r2SCAN+rVV10 gives CsSc13Hf6S32 in P2/m a density of 3.49 g/cm³, an energy above competing phases of 29 meV/atom and a cohesive energy of 5.77 eV/atom.
r²SCAN gives LiMg2AlTe4 in I-42m a density of 3.84 g/cm³, an energy above competing phases of 4 meV/atom and a cohesive energy of 3.16 eV/atom.
r²SCAN gives Zr2TlB3 in P-6m2 a density of 8.44 g/cm³, a cohesive energy of 6.13 eV/atom and a states at Fermi level of 0.273 per eV per atom.
r²SCAN predicts that CsTa14Nb4W16S4 in P4/mmm has a density of 14.39 g/cm³, an energy above competing phases of 30 meV/atom, a cohesive energy of 7.43 eV/atom and a states at Fermi level of 0.65 per eV per atom.
r²SCAN predicts that Cd3TeO6 in R-3 has a density of 6.88 g/cm³, an energy above competing phases of -60 meV/atom and a cohesive energy of 3.57 eV/atom.
r²SCAN gives Zr12As13 in R-3m a density of 6.70 g/cm³, an energy above competing phases of 42 meV/atom, a cohesive energy of 5.47 eV/atom and a states at Fermi level of 0.41 per eV per atom.
r²SCAN gives Co5Ga4Ge in C2/m a density of 9.17 g/cm³, an energy above competing phases of 29 meV/atom, a cohesive energy of 4.03 eV/atom and a states at Fermi level of 0.26 per eV per atom.
r2SCAN+U gives YNiSb2 in P4/nmm a density of 7.29 g/cm³ and a states at Fermi level of 0.46 per eV per atom.
r²SCAN gives akimotoite (MgSiO3) in R-3 a density of 3.81 g/cm³, an energy above competing phases of 109 meV/atom and a cohesive energy of 5.94 eV/atom. In experiments on it, the density is 3.8 g/cm³ (ilmenite, 298 K).
r²SCAN gives Pt3Ag2Au4 in Cm a density of 17.60 g/cm³, an energy above competing phases of 72 meV/atom, a cohesive energy of 4.03 eV/atom and a states at Fermi level of 0.32 per eV per atom.
r²SCAN predicts that SnV4O12 in R-3 has a density of 3.18 g/cm³, an energy above competing phases of 17 meV/atom and a cohesive energy of 5.62 eV/atom.
r²SCAN predicts that CeIr3Sn2 in P6mm has a density of 13.01 g/cm³, an energy above competing phases of 71 meV/atom, a cohesive energy of 5.81 eV/atom and a states at Fermi level of 0.64 per eV per atom.
r2SCAN+D4 predicts that GeSb4Se4 in P-3m1 has a density of 5.87 g/cm³, an energy above competing phases of 39 meV/atom and a states at Fermi level of 0.01 per eV per atom.
r2SCAN+rVV10 predicts that Al3SbTe2Se in Cmc21 has a density of 4.26 g/cm³, an energy above competing phases of 29 meV/atom and a cohesive energy of 3.63 eV/atom.
r2SCAN+rVV10 gives Ca8(OH)14Te·H2O in P1 a density of 2.47 g/cm³, an energy above competing phases of 37 meV/atom and a cohesive energy of 4.44 eV/atom.
r²SCAN predicts that Mg16Hf15CoB64 in P6/mmm has a density of 6.76 g/cm³, a cohesive energy of 6.01 eV/atom and a states at Fermi level of 0.134 per eV per atom.